{"compound": "C8H6S2", "space_group": "P21/c", "system": "+1.5% uniaxial strain along [001]", "method": "PBEsol+D3(BJ)", "harmonic mean of the directional hole effective masses [m_e]": 4.822}
{"compound": "rhombohedral indium(III) fluoride", "space_group": "R-3c", "system": "(0001) in-plane biaxial strain of -3%, no out-of-plane cell relaxation", "method": "r2SCAN", "remark": "doubtful", "harmonic mean of the directional hole effective masses [m_e]": 3.308}
{"compound": "orthorhombic CdPb3SSe3", "space_group": "Imm2", "system": "+2% axial strain in the [100] direction", "method": "rVV10", "remark": "doubtful", "harmonic mean of the directional hole effective masses [m_e]": 0.246}
{"compound": "tetragonal As3Be4Cs", "space_group": "P4/mmm", "system": "+1.5% axial strain in the [001] direction", "method": "PBEsol+D3", "harmonic mean of the directional hole effective masses [m_e]": 0.241, "energy difference ΔE with respect to the unstrained lattice [meV atom⁻¹]": 0.873, "tension-positive uniaxial stress [GPa]": 1.040}
{"compound": "orthorhombic SSeTi", "space_group": "I2_12_12_1", "system": "+1% axial strain in the [010] direction", "method": "WC", "harmonic mean of the directional hole effective masses [m_e]": 0.773}
{"compound": "orthorhombic carbon diselenide", "space_group": "Cmce", "system": "pressurized to 3 GPa", "method": "mBEEF", "harmonic mean of the directional hole effective masses [m_e]": 0.513}
{"compound": "rhombohedral titanium nitride bromide", "space_group": "R-3m", "system": "(0001) plane strained biaxially by +1.5%", "method": "r2SCAN+D3(BJ)", "harmonic mean of the directional hole effective masses [m_e]": 1.371, "energy difference ΔE with respect to the unstrained lattice [meV atom⁻¹]": 4.845, "mean biaxial stress (tension positive) [GPa]": 3.270}
{"compound": "Sr2HfTiO6", "space_group": "Fm-3m", "system": "at 10 GPa", "method": "PBEsol", "remark": "doubtful", "harmonic mean of the directional hole effective masses [m_e]": 1.150}
{"compound": "tetragonal calcium silicon nitride", "space_group": "I-42d", "method": "LAK", "harmonic mean of the directional hole effective masses [m_e]": 1.386}
{"compound": "Pb2Zn2SSe3", "space_group": "P3m1", "method": "GLLB-SC", "harmonic mean of the directional hole effective masses [m_e]": 0.577}
{"compound": "monoclinic Cs2S3Si", "space_group": "C2/m", "method": "PBEsol", "remark": "doubtful", "harmonic mean of the directional hole effective masses [m_e]": 1.810}
{"compound": "triclinic AgGaOS", "space_group": "P1", "system": "60% unlike-species pairs, P1 ordering", "method": "r2SCAN", "remark": "doubtful", "harmonic mean of the directional hole effective masses [m_e]": 1.444}